We ran DFT (PBEsol) on C substituting for N (next to 1 Al, 3 Sc and 2 Y) in YSc4AlN6 (Cm) (1 in 12) and found that its theoretical gap between filled and empty levels is 0.000 eV.
When neutral In on the Se site (In_Se) (site 7 of 8) in ordered In0.875Ga0.125Se (P3m1) (48-atom simulation cell) is calculated with HSE06+D3(BJ) (remark: doubtful: the moment doesn't fit the electron count, so bands are partly filled on this k-mesh), the theoretical gap between filled and empty levels is 0.000 eV, the net spin moment of the cell is 0.500 μB and the largest spin moment on one atom is 0.040 μB.
When a neutral P-on-Ga antisite (site 3 of 3) in Ga3Al5N7P (P3m1) (48-atom cell) is calculated with BLYP, the theoretical gap between filled and empty levels is 0.000 eV.
We ran DFT (PBEsol) on Se on the S site (Se_S) in TiS2 (I41/amd) (site fraction 1/32) and found that its theoretical gap between filled and empty levels is 0.000 eV.
When a neutral Ga-site vacancy (V_Ga) in YGa2AlN4 (Pmm2) (32-atom simulation cell) is calculated with r2SCAN+D3(BJ)-ATM, the theoretical gap between filled and empty levels is 0.481 eV.
We ran r2SCAN meta-GGA on Ti on the Ca site (Ti_Ca) in K2NiF4-type Ca2SiO4 (site fraction 1/10) (remark: doubtful: the run may have ended in a false, metastable or unconverged electronic or spin state) and found that its theoretical gap between filled and empty levels is 0.000 eV.
We ran HSE06 hybrid DFT on N substituting for O (site 3 of 3) in Gd2Ge2O7 (C2/m) (1 in 21) and found that its theoretical gap between filled and empty levels is 3.110 eV, its net spin moment of the cell is 43 μB and its largest spin moment on one atom is 6.931 μB.
When a neutral Te-on-Ge antisite (site 2 of 3) in Ge3Sb2Se2Te4 (Cm) (33-atom cell) is calculated with N12-SX, the theoretical gap between filled and empty levels is 0.000 eV.
We ran WC on In4Ga3P3As4 (Cm) and found that its theoretical gap between filled and empty levels is 0.000 eV.
When GaAl3AsSb3 (P3m1) is calculated with N12, the theoretical gap between filled and empty levels is 0.000 eV.
When a neutral Cr-site vacancy (V_Cr) in Ba3CrO5 (I4/mcm) (36-atom simulation cell) is calculated with PBE0, the theoretical gap between filled and empty levels is 1.475 eV, the net spin moment of the cell is 2 μB and the largest spin moment on one atom is 0.838 μB.
When Se on the Te site (Se_Te) (site 3 of 6) in MgHg2Te3 (P3m1) (site fraction 1/18) is calculated with SG4, the theoretical gap between filled and empty levels is 0.000 eV.
We ran HSE06 hybrid DFT on a neutral Mn-site vacancy (V_Mn) in Na2MnGeO4 (Pc) (32-atom simulation cell) and found that its theoretical gap between filled and empty levels is 2.094 eV, its net spin moment of the cell is 13 μB and its largest spin moment on one atom is 4.239 μB.
We ran HSE06 hybrid DFT on Te on the Sb site (Te_Sb) in InGaAsSb (P2221) (site fraction 1/8) and found that its theoretical gap between filled and empty levels is 0.000 eV.
We ran HSE12 on Tc on the Os site (Tc_Os) in OsHCl6 (C2/m) (site fraction 1/4) and found that its theoretical gap between filled and empty levels is 1.310 eV, its net spin moment of the cell is 1 μB and its largest spin moment on one atom is 1.862 μB.
We ran PBEsol0 on a neutral O self-interstitial (O_i) in FeTi2O5 (Cmcm) (48-atom simulation cell) and found that its theoretical gap between filled and empty levels is 1.367 eV, its net spin moment of the cell is 26 μB and its largest spin moment on one atom is 4.090 μB.